Computed values

At the r2SCAN+rVV10 on rev-vdW-DF2 geometries level, an ordered monolayer of the phosphonic acid C11H23O3P (R-PO(OH)2 → RPO3H* + H*, R = undec-10-enyl, H* on a surface anion) on clean GaN(10-10) surface (packing density 3.04 molecules/nm², 1 per supercell) (remark: this kind of calculation missed its lab check; such changes were mostly too negative; protons moved, so the layer isn't quite the equation's product) shows a work function shift ΔΦ on coating (vacuum-level step, excluding band bending) of 0.82 eV. At the optB86b-vdW on r2SCAN geometries level, Ni_i diffusion in ZrC (Fm-3m, cubic) (remark: not checked against measurements) shows a migration barrier in all three dimensions of 0.99 eV and a solution energy at the highest saddle point, relative to bulk Ni of 5.37 eV. At the HSE06 on r2SCAN geometries level, an H atom (neighbours Zn at 1.70 Å (which has 3 O), In at 1.89 Å (5 O); nearest O at 2.48 and 2.53 Å) at interstitial H (charge -1; as H on metal; nearest metals Zn at 1.7 Å, In at 1.9 Å, Zn at 2.5 Å, Ga at 2.9 Å and In at 3.2 Å) in a-InGaZnO (In:Ga:Zn = 5:1:3) (remark: such values missed their lab check, which had only other elements; a learned potential made the glass; usually not the lowest form at this charge) shows a nuclear quadrupole coupling constant C_Q of ²H of 0.043 MHz and an EFG tensor asymmetry of 0.63. At the HSE06 on r2SCAN+rVV10 geometries level, antipolar o-Hf0.75Zr0.25O2 (Pbca) with uncompensated V_O on 6.25% of O sites (no applied stress, one SQS realization with cell contents Hf24Zr8O60) (remark: not checked against measurements) shows a highest occupied state relative to that of the ferroelectric Pca2_1 phase (anion alignment) of 0.04 eV and a CBM position referenced to the CBM of the polar Pca21 phase, using anion alignment of 0.17 eV.